Q: What does r2SCAN meta-GGA give for N_O with an additional F near the a-SiO2/a-InGaZnO4 interface, model 2 (3.5 Å from interface 1 on the amorphous InGaZnO4 side) (remark: one site in one model; includes a wider rearrangement of the stack; an unsure charge correction; not checked against measurements)?
A: The passivation reaction energy (negative if exothermic) exchanging atoms with F2 molecules (Fermi level at mid-gap of amorphous InGaZnO4) is -4.49 eV and the passivation reaction energy (negative if exothermic) from HF, releasing 1/2 H2 (Fermi level at mid-gap of amorphous InGaZnO4) is -1.68 eV.